According to BLYP, the (11-20) surface of TaVC2 (R-3m) (4.6 Å film) (remark: doubtful: it includes the strain energy of another functional's geometry) has a specific surface energy of 2.8 J/m2.